First-principles data

formula; space group; functional; lattice constant a [Å]; lattice constant c [Å]; density ρ [g/cm^3]; mean distance to the closest neighbouring atom [Å]
Co2Ni3Si10; I4/mmm; DFT (PBEsol); 3.779; 26.70; 5.006; 2.292